First-principles data

[r2SCAN+SOC] Hf3Ti2C2N3 (space group Imm2, no. 44): density of states within about 0.4 eV of the Fermi level = 0.296 states/eV per atom
[r2SCAN-L] Ti3NbN4 (space group Pm-3m, no. 221), substitutional tantalum impurity at the niobium site (TaNb), 1 in 4: density of states within about 0.4 eV of the Fermi level = 0.461 states/eV per atom
[SG4] MgCd2STe2 (space group P3m1, no. 156): hole mass (harmonic mean over directions) = 0.236 m_e
[HSE06] SrRhZn, (100)-cut slab, about 9 Å thick (on the ordered crystal's own axes), with Cu for the outermost Rh: calculated band gap = 0.00 eV
[PET-OMat-S (machine-learned potential)] Rb2NaRhCl6 (space group P-3m1, no. 164), (10-10)-oriented surface, 18.0 Å film: surface energy = 0.08 J/m2
[PBEsol] Ca2OS (space group Pmmn, no. 59): volume = 18.8 Å³/atom
[r2SCAN+D3(BJ)-ATM] HfCu2Al (space group P63/mmc), neutral Cu vacancy, 32-atom cell, from the pure elements: formation energy = 1.45 eV
[PBEsol] BaZrO3 (space group R-3c), (10-10) surface, 3.4 Å film: surface energy = 0.95 J/m2
[PBEsol] Hf2ZrCoCu2Al3 (space group Amm2, no. 38), (110)-oriented surface, 7.5 Å film: surface energy = 2.45 J/m2
[PET-OMat-S (machine-learned potential)] AgCdGaTe2Se (space group Cc): transverse speed of sound in a polycrystal = 1.633 km/s, elastic Debye temperature = 173.3 K
[r²SCAN] K2Na2HgAs2 (space group R-3m), (11-20) surface, 10.6 Å film: calculated band gap = 0.93 eV
[LDA] Ca2Cu4GeAs3 (space group C222), P substituting for As (4-fold site), 1 in 9 (remark: doubtful: it includes the strain energy of another functional's geometry): substitution energy = -0.09 eV